Calculated properties

At the r2SCAN level, orthorhombic Sr3Cu3Zn8 (Immm) shows an average atomic basin volume of strontium from Bader analysis of 20.2 Å³, an average atomic basin volume of copper from Bader analysis of 19.0 Å³ and an average atomic basin volume of zinc from Bader analysis of 20.2 Å³.